formula  system  functional  remark  eQV_zz/h at the ⁷⁵As nucleus [MHz]  atomic spin population (Voronoi partitioning) [electrons]
zinc-blende GaAs  Ga-on-As antisite, charge +1, spin 3/2, about Td symmetry, nucleus: As with 4 Ga at 2.44 to 2.47 Å, 4.03 Å from the atom with the most spin, mean of 12 alike  PBEsol on HSE06 geometries  the ground state is unsure  15.1  0.058